Crystal  Functional  Remark  Result
AlP(100) (F-43m) on ZnSiAs2(100) (I-42d), fit 3  r2SCAN+rVV10 with HSE06 band edges  not checked against measurements  valence offset (film less substrate) -1.03 eV; conduction offset (film less substrate) -0.46 eV
R-3m Sb2Te2Se(0001) on R-3m Ba3P2O8(0001)  r2SCAN+rVV10  -  work of separation 0.25 J/m²; shortest distance across 3.51 Å; interface dipole 0.34 eV
SiO2 with a W3Zr metal gate  r2SCAN  a learned potential made the glass  effective work function 3.746 eV; work function of the parted electrode 3.415 eV
Sr0.5Ba0.5HfO3–LaYO3 heterointerface, pseudomorphic on Sr0.5Ba0.5HfO3(001)  a dielectric-dependent hybrid+SOC  this method failed a lab check: barrier for electrons  electron barrier from the first layer into the second 1.194 eV